Computed values

r2SCAN meta-GGA gives β-Li3O4Ta (-2% [100] uniaxial strain) an energy relative to the unstrained cell of 1.260 meV/atom and a uniaxial stress, positive in tension of -2.126 GPa.